DFT results

1. amorphous multicomponent oxide with In, Ga and Zn cations in a mole ratio of 2:3:1, In atom (bonded to 5 O; 3.94 Å from the defect) at an O vacancy holding two H (charge +2; as one H on metal and a hydroxyl; the missing O was bonded to 1 In and 2 Ga; nearest metals Ga at 1.9 Å, In at 2.1 Å, Ga at 2.5 Å, In at 3.1 Å and Ga at 3.5 Å): LAK on r2SCAN geometries (remark: such values missed their lab check, which had only other elements; a learned potential made the glass) quadrupole coupling constant C_Q of ¹¹⁵In 216 MHz
2. amorphous In-Ga mixed oxide with a molar In-to-Ga ratio of 2:1, In atom (bonded to 6 O; to 5 O without the defect; 3.85 Å from the defect) at interstitial H (charge -1; as H on metal; nearest metals Ga at 1.6 Å, In at 2.5 Å, In at 2.8 Å, In at 3.0 Å and Ga at 3.2 Å): r2SCAN (remark: such values missed their lab check, which had only other elements; a learned potential made the glass; usually not the lowest form at this charge) quadrupole coupling constant C_Q of ¹¹⁵In 166 MHz, quadrupolar asymmetry 0.47
3. amorphous In-Zn mixed oxide with a molar In-to-Zn ratio of 5:1, In atom (bonded to 6 O; 3.58 Å from the defect) at an O vacancy (charge 0; the missing O was bonded to 3 In; nearest metals In at 1.8 Å, In at 1.9 Å, In at 2.2 Å, Zn at 3.4 Å and Zn at 3.5 Å): r2SCAN (remark: such values missed their lab check, which had only other elements; a learned potential made the glass; it may ionize in a larger cell; includes a lasting rearrangement of the glass) quadrupole coupling constant C_Q of ¹¹⁵In -271 MHz, quadrupolar asymmetry 0.63
4. amorphous In-Ga mixed oxide with a molar In-to-Ga ratio of 3:1, In atom (bonded to 6 O at 2.10 to 2.36 Å) (the highest in coupling of 3 such), defect-free, melt-quenched sample 8: r2SCAN with semicore states (remark: such values missed their lab check, which had only other elements; a learned potential made the glass; the sign means little, as η is near 1) quadrupole coupling constant C_Q of ¹¹⁵In 163 MHz
5. amorphous multicomponent oxide with In, Ga and Zn cations in a mole ratio of 2:1:2, In atom (bonded to 5 O; 2.47 Å from the defect) at an O vacancy (charge +2; the missing O was bonded to 2 In, 1 Ga and 1 Zn; nearest metals Ga at 1.6 Å, Zn at 1.9 Å, In at 2.5 Å, In at 2.7 Å and In at 3.3 Å): r2SCAN (remark: such values missed their lab check, which had only other elements; a learned potential made the glass; includes a lasting rearrangement of the glass) quadrupole coupling constant C_Q of ¹¹⁵In 136 MHz, quadrupolar asymmetry 0.71
6. amorphous multicomponent oxide with In, Ga and Zn cations in a mole ratio of 3:2:1, In atom (bonded to 5 O at 2.08 to 2.31 Å), defect-free, melt-quenched sample 7: r2SCAN with semicore states (remark: such values missed their lab check, which had only other elements; a learned potential made the glass; the sign means little, as η is near 1) quadrupole coupling constant C_Q of ¹¹⁵In 276 MHz
7. amorphous In-Zn oxide (In:Zn = 2:1), In atom (bonded to 5 O; 3.28 Å from the defect) at interstitial H (charge +1; as a hydroxyl; nearest metals Zn at 2.3 Å, Zn at 2.4 Å, In at 2.7 Å, Zn at 2.9 Å and In at 2.9 Å): LAK on r2SCAN geometries (remark: such values missed their lab check, which had only other elements; a learned potential made the glass) quadrupole coupling constant C_Q of ¹¹⁵In 154 MHz
8. amorphous multicomponent oxide with In, Ga and Zn cations in a mole ratio of 3:1:1, In atom (bonded to 5 O; to 6 O without the defect; 2.51 Å from the defect) at an O vacancy with one H 3.4 Å away (charge -1; as H on metal; the missing O was bonded to 2 In, 1 Ga and 1 Zn; the metals nearest to the vacant site are In at 1.9 Å, In at 1.9 Å, In at 2.5 Å, Zn at 2.5 Å and Ga at 3.3 Å): r2SCAN (remark: such values missed their lab check, which had only other elements; a learned potential made the glass; metals trap two of the electrons, and in HSE06 such forms are almost never as stable as charge +1) quadrupole coupling constant C_Q of ¹¹⁵In -234 MHz, quadrupolar asymmetry 0.21
9. amorphous In-Zn oxide (In:Zn = 1:1), In atom (bonded to 5 O at 2.02 to 2.23 Å), defect-free, quenched sample 6: r2SCAN with semicore states (remark: such values missed their lab check, which had only other elements; a learned potential made the glass) quadrupole coupling constant C_Q of ¹¹⁵In -343 MHz
10. amorphous multicomponent oxide with In, Ga and Zn cations in a mole ratio of 10:1:1, In atom (bonded to 6 O; 3.70 Å from the defect) at interstitial H (charge -1; as a hydroxyl; nearest metals Zn at 2.5 Å, In at 2.6 Å, In at 2.8 Å, In at 2.9 Å and In at 3.3 Å): HSE06 on r2SCAN geometries (remark: such values missed their lab check, which had only other elements; a learned potential made the glass; it may ionize in a larger cell; metals trap two of the electrons, and in HSE06 such forms are almost never as stable as charge +1) quadrupole coupling constant C_Q of ¹¹⁵In -149 MHz
11. amorphous multicomponent oxide with In, Ga and Zn cations in a mole ratio of 1:1:2, In atom (bonded to 5 O and 1 H; to 5 O without the defect; 1.97 Å from the defect) at interstitial H (charge -1; as H on metal; nearest metals Zn at 1.7 Å, In at 2.0 Å, In at 2.8 Å, Zn at 3.1 Å and Ga at 3.4 Å): LAK on r2SCAN geometries (remark: such values missed their lab check, which had only other elements; a learned potential made the glass; usually not the lowest form at this charge) quadrupole coupling constant C_Q of ¹¹⁵In 190 MHz
12. amorphous In-Ga-Zn oxide (In:Ga:Zn = 5:1:6), In atom (bonded to 6 O; 3.68 Å from the defect) at interstitial H (charge -1; as a hydroxyl; nearest metals In at 2.7 Å, Zn at 2.7 Å, Ga at 2.8 Å, Zn at 2.8 Å and Zn at 3.3 Å): HSE06 on r2SCAN geometries (remark: such values missed their lab check, which had only other elements; a learned potential made the glass; it may ionize in a larger cell; metals trap two of the electrons, and in HSE06 such forms are almost never as stable as charge +1; the sign means little, as η is near 1) quadrupole coupling constant C_Q of ¹¹⁵In -173 MHz
13. amorphous InGaZnO4 of low density (5.24 g/cm³), In atom (bonded to 4 O; 3.96 Å from the defect) at an O vacancy (charge +2; the missing O was bonded to 1 In, 1 Ga and 1 Zn; nearest metals Zn at 1.8 Å, In at 2.3 Å, Ga at 2.5 Å, Ga at 3.5 Å and In at 4.0 Å): r2SCAN (remark: such values missed their lab check, which had only other elements; a learned potential made the glass; includes a lasting rearrangement of the glass) quadrupole coupling constant C_Q of ¹¹⁵In -147 MHz, quadrupolar asymmetry 0.35
14. amorphous multicomponent oxide with In, Ga and Zn cations in a mole ratio of 5:1:3, In atom (bonded to 6 O; 3.84 Å from the defect) at an O vacancy (charge 0; the missing O was bonded to 3 In and 1 Zn; nearest metals Zn at 1.7 Å, In at 2.0 Å, In at 2.2 Å, In at 2.8 Å and Zn at 3.0 Å): r2SCAN (remark: such values missed their lab check, which had only other elements; a learned potential made the glass; it may ionize in a larger cell) quadrupole coupling constant C_Q of ¹¹⁵In -198 MHz, quadrupolar asymmetry 0.64
15. amorphous In-Ga mixed oxide with a molar In-to-Ga ratio of 1:1, In atom (bonded to 5 O at 2.04 to 2.26 Å) (the lower in coupling of 2 such), defect-free, melt-quenched sample 6: r2SCAN with semicore states (remark: such values missed their lab check, which had only other elements; a learned potential made the glass) quadrupole coupling constant C_Q of ¹¹⁵In -199 MHz
16. amorphous In2O3, In atom (bonded to 6 O; 2.71 Å from the defect) at interstitial H (charge -1; as a hydroxyl; nearest metals In at 2.6 Å, In at 2.7 Å, In at 2.7 Å, In at 2.7 Å and In at 2.9 Å): HSE06 on r2SCAN geometries (remark: such values missed their lab check, which had only other elements; a learned potential made the glass; it may ionize in a larger cell; metals trap two of the electrons, and in HSE06 such forms are almost never as stable as charge +1) quadrupole coupling constant C_Q of ¹¹⁵In 89 MHz
17. amorphous In-Ga mixed oxide with a molar In-to-Ga ratio of 1:2, In atom (with a share of the trapped electrons; neighbours O at 2.13, 2.14, 2.22 and 2.25 Å; H at 2.33 Å; nearest metal Ga at 2.62 Å; 1.63 Å from the defect) at an O vacancy holding one H (charge -1; as H on metal; the missing O was bonded to 2 In and 1 Ga; nearest metals In at 1.6 Å, Ga at 1.8 Å, In at 2.5 Å, Ga at 3.1 Å and Ga at 3.3 Å): LAK on r2SCAN geometries (remark: such values missed their lab check, which had only other elements; a learned potential made the glass; metals trap two of the electrons, and in HSE06 such forms are almost never as stable as charge +1) quadrupole coupling constant C_Q of ¹¹⁵In -225 MHz, quadrupolar asymmetry 0.34
18. amorphous In-Ga-Zn oxide (In:Ga:Zn = 2:1:3), In atom (bonded to 6 O; 3.72 Å from the defect) at interstitial H (charge -1; as a hydroxyl; nearest metals Zn at 2.5 Å, Zn at 2.6 Å, Zn at 2.6 Å, Ga at 2.7 Å and In at 2.7 Å): r2SCAN (remark: such values missed their lab check, which had only other elements; a learned potential made the glass; it may ionize in a larger cell; metals trap two of the electrons, and in HSE06 such forms are almost never as stable as charge +1) quadrupole coupling constant C_Q of ¹¹⁵In -208 MHz, quadrupolar asymmetry 0.88
19. amorphous multicomponent oxide with In, Ga and Zn cations in a mole ratio of 1:2:1, In atom (bonded to 6 O at 2.08 to 2.34 Å), defect-free, melt-quenched sample 6: LAK on r2SCAN geometries (remark: such values missed their lab check, which had only other elements; a learned potential made the glass) quadrupole coupling constant C_Q of ¹¹⁵In 207 MHz
20. amorphous In-Ga-Zn oxide (In:Ga:Zn = 4:1:1), In atom (bonded to 5 O; to 6 O without the defect; 3.64 Å from the defect) at two interstitial H from a split H2 (charge 0; as one H on metal and a hydroxyl; the metals nearest to either H are In at 1.8 Å, In at 2.6 Å, In at 2.6 Å, In at 2.6 Å and In at 2.7 Å): LAK on r2SCAN geometries (remark: such values missed their lab check, which had only other elements; a learned potential made the glass) quadrupole coupling constant C_Q of ¹¹⁵In -129 MHz